{"formula": "Ti2Pt2Pd", "sg": "P4/mbm", "case": "(100) surface, 3.6 Å film", "xc": "PBEsol", "surface energy per unit area [J m⁻²]": 2.02}